DFT results

Compound	Space group	Functional	Remark	Result
Zr4Cu2N	Fd-3m, No. 227	r2SCAN	the magnetic order is undecided	maximum magnetic moment on an individual atom 0.11 μ_B; saturation magnetization 0.11 T; magnitude of the spin polarization at the Fermi level 20 %
CdSnSbP	Cc	HSE06+D3	-	calculated Eg 0.79 eV